Computed values

Within r2SCAN+D4, triclinic In2Br5Cl in P1, #1 is found to have an ε∞ (isotropic average) of 3.617 and a directionally averaged long-wavelength refractive index of 1.902.